formula & case & functional & remark & result \\
\hline
SiCl2N(CH3)2(ads) → N(CH3)2(ads) + SiCl2(ads) on C49-TiSi2(021) (Si termination, a < c < b) & - & harmonic transition-state theory on rev-vdW-DF2 & this method missed its lab check on barriers; the barrier may be too low, as DFT didn't follow the whole path & log10 of the forward rate constant in s⁻¹ (200 °C) 9.4; log10 of the forward rate constant in s⁻¹ (300 °C) 10.1; log10 of the forward rate constant in s⁻¹ (400 °C) 10.6; log10 of the backward rate constant in s⁻¹ (300 °C, per site at unit coverages) 6.9 \\
pristine RuAl(110) & Al atom (bonded to H and N, and to 2 Ru of the surface) of intact adsorbed AlH3(NMe3), coverage 1.00 per nm² & RPBE ΔSCF on r²SCAN+rVV10 geometries & its lab check passed, but had no case like this; partly dissociated, with a bond stretched by over 18% & core-level Al 2p3/2 binding-energy shift (relative to the substrate's own line) 1.11 eV \\
otherwise H-terminated Si(001)-(2×1) & reaction GeCl4(g) → GeCl3* + Cl* (dissociative adsorption) at neighbouring atoms of two dimers in one row (bare Ge and bare Ge), 2.36 nm² cell & transition-state theory on r²SCAN+rVV10 & this method missed its lab check on barriers; a lower path may exist & log10 of the rate constant of crossing the barrier in s⁻¹ (from the adsorbed state, 800 °C) 11.6; log10 of the rate constant of crossing the barrier in s⁻¹ (from the adsorbed state, 1000 °C) 11.8 \\
AlH(acac)* on Ru(0001) & acac: acetylacetonate & optB88-vdW//rev-vdW-DF2 & the same calculation in rev-vdW-DF2 missed its lab check & formation energy (against Al(s), CH4(g), H2O(g) and H2(g)) 1.13 eV \\
shorted PbTiO3 FeCAP (P4mm phase, (001) orientation) with SrO-terminated SrRuO3(001) on both sides & 17 cation planes thick, ending in TiO2, cubic perovskite SrRuO3 strained to fit the film, abrupt single-domain model, with Zr in place of all the outermost cations at its top interface & RPBE on r²SCAN+rVV10 geometries & not checked against measurements & energy difference between the polarities (polarized up minus down) 0.39 J/m² \\
isolated Nb⁰–Lu⁰ atom pair & lowest electronic state found, relative to the separate atoms & scalar-relativistic CCSD(T) & not checked against measurements; less sure, as one determinant describes the pair poorly & interaction energy (1.8 Å apart) 2.828 eV; interaction energy (2.2 Å apart) -1.442 eV \\
indium-doped wurtzite AlN (33.3% of cation sites) & (0001) film at -2% biaxial strain, one quasi-random Al32In16N48 cell & r²SCAN+rVV10 & - & mean Bader charge of Al 2.50 e; mean Bader charge of In 1.55 e; mean Bader charge of N -2.18 e \\
amorphous multicomponent oxide with In, Ga and Zn cations in a mole ratio of 1:1:4 & Zn atom (bonded to 4 O at 1.92 to 2.00 Å), defect-free, quenched sample 4 & HSE06 on r²SCAN geometries & such values missed their lab check; a learned potential made the glass & quadrupole coupling C_Q of ⁶⁷Zn -14.8 MHz \\
TiN(111) capped by 1 ML O in the next-layer N positions, with one in three O bearing H & butylphosphonic acid adsorbed, 0.93 nm² cell & transition-state theory on r²SCAN+rVV10 & not checked against measurements & Arrhenius activation energy of molecular desorption (250 °C) 1.61 eV; log10 of the prefactor of molecular desorption in s⁻¹ (250 °C) 19.8; log10 of the rate constant of molecular desorption in s⁻¹ (150 °C) 0.6; log10 of the rate constant of molecular desorption in s⁻¹ (250 °C) 4.3; log10 of the rate constant of molecular desorption in s⁻¹ (350 °C) 6.8; log10 of the rate constant of molecular desorption in s⁻¹ (450 °C) 8.5 \\
amorphous multicomponent oxide with In, Ga and Zn cations in a mole ratio of 2:1:1 & O atom (bonded to 2 In, 1 Ga and 1 Zn; 3.95 Å from the defect) at an O vacancy holding two H (charge 0; as two H on metals; the missing O was bonded to 4 In; nearest metals In at 1.9 Å, In at 2.4 Å, In at 2.6 Å, In at 3.5 Å and In at 3.6 Å) & LAK on r²SCAN geometries & such values missed their lab check; a learned potential made the glass; includes a lasting rearrangement of the glass & quadrupole coupling C_Q of ¹⁷O 1.06 MHz \\
gaseous Ga(tBu) & name: (tert-butyl)gallium & r²SCAN-D4//ωB97X-D3(BJ) & not checked against measurements & adiabatic ionization energy 6.64 eV \\
gaseous TaF & name: tantalum monofluoride & binary-encounter-Bethe (BEB) theory on Hartree-Fock orbitals with an ωB97M-V threshold & not checked against measurements; its ionization threshold is unsure; Hartree-Fock's electronic state may differ from DFT's & total electron-impact ionization cross section at 8 eV 0.0435 Å²; total electron-impact ionization cross section at 10 eV 0.663 Å²; total electron-impact ionization cross section at 12 eV 1.53 Å²; total electron-impact ionization cross section at 15 eV 2.57 Å²; total electron-impact ionization cross section at 20 eV 3.80 Å²; total electron-impact ionization cross section at 30 eV 5.30 Å² \\